- a 5-layer stack of BN in Ab Ca Ab Bc Ca stacking, sites lettered from the bottom, anions in capitals: rev-vdW-DF2 with spin-orbit coupling (remark: not checked against measurements) VBM energy at 0.98 of the way from Γ to K, with the vacuum level above the slab set to zero -5.669 eV, layer 1 contribution to the VBM (layers counted from the bottom) 5 %, layer 2 contribution to the VBM (layers counted from the bottom) 93 %, layer 3 contribution to the VBM (layers counted from the bottom) 2 %, layer 4 contribution to the VBM (layers counted from the bottom) 0.00 %, layer 5 contribution to the VBM (layers counted from the bottom) 0.00 %